{"compound": "Tb4Mg3Co2", "space_group": "P2/m", "method": "DFT (r2SCAN)", "remark": "metallic, and in good metals electrons carry most of the heat", "B/G ratio": 1.90, "compressional wave velocity [km/s]": 3.54, "transverse sound velocity [km/s]": 1.97, "v_m [km/s]": 2.19, "Debye characteristic temperature [K]": 226, "minimum lattice thermal conductivity [W/mK]": 0.50}